With rSCAN, we obtain for PbSnSeTe (P4mm) a calculated bandgap of 0.3 eV.